- FePd (space group P2/m), (001) surface, slab: large: RPBE DFT (RPBE) adsorption energy for O* 0.94 eV
- Y8Ta8N16H (space group P-6m2), no spin: r²SCAN volume 12 Å^3/atom
- C6InNb12Si4Tl (space group P-6, No. 174), (11-20) facet: r²SCAN surface energy γ 1.9 J m-2
- Mn2Si2Y (space group I4/mmm, No. 139): SCAN crystal density 5.43 g/cc, density of states at the Fermi level 0.39 per eV per atom [experiment: density = 5.18 g/cm³ (ThCr2Si2 type, powder, 293 K, from lattice constants, neutron diffraction)]
- RuSc3Sn2Y2 (space group P4/mmm, No. 123), nitrogen interstitial defect (N_i): r²SCAN binding energy of an extra nitrogen atom to the host lattice 4.27 eV, ΔV on adding one N atom -3.9 Å³, change in total cell magnetisation on addition of one nitrogen atom 0.62 μB
- HfPd6Ti (space group P6_3/mmc, No. 194): r²SCAN magnetic moment 0.0 μB per atom
- BaMg2N2 (space group P-3m1), (0001) surface: r²SCAN+rVV10 surface energy γ 0.8 J m-2
- BiLiO4Ti (space group P2/c, No. 13), (100) facet, against: CdTe: HSE06, as a correction to r²SCAN+rVV10 ionization energy (HSE06) 5.24 eV, EA (HSE06) 1.68 eV